Computed values

| formula | case | theory | result |
|---|---|---|---|
| second intermediate in the aqueous cleavage of the Sc-N bond of ScCl2(H2O)-NHSc(OH)2(H2O) (a cluster model of ScN) by H2O2 (keeping its O-O bond) | 3 further explicit waters, etchant at 1 mol/L, a path on which the metal first binds the new group; at this point: with the bond whole and a new group other than water on the metal | ωB97M-V/SMD//B3LYP-D4 | Sc-N Wiberg bond order (bond to the leaving group) 0.49; IAO partial charge of the central Sc 1.18 e; IAO partial charge of the leaving nitrogen atom -0.98 e |
| first saddle point along the Sc–N bond-breaking path for Sc(OH)F(H2O)-NHSc(OH)2(H2O) (ScN cluster model) + F⁻ in water | 3 further explicit waters, etchant at 1 mol/L, a path on which the metal first binds the new group; at this point: Sc-F forms | ωB97M-V/SMD//B3LYP-D4 | Sc-N Wiberg bond order (bond to the leaving group) 0.46; IAO partial charge of the central Sc 1.36 e; IAO partial charge of the leaving nitrogen atom -1.00 e; Wiberg index of the developing Sc···F bond 0.13 |